Simulation summary

An O atom (bonded to 1 In, 1 Ga and 1 Zn; 3.40 Å from the defect) at interstitial H (charge +1; as a hydroxyl; nearest metals Zn at 2.3 Å, Zn at 2.4 Å, In at 2.5 Å, Ga at 2.7 Å and Ga at 3.4 Å) in amorphous InGaZnO4 of low density (5.53 g/cm³) was studied in DFT-r2SCAN (remark: such values missed their lab check; a learned potential made the glass), where its quadrupole coupling C_Q of ¹⁷O equals 5.81 MHz and its field-gradient asymmetry η equals 0.29.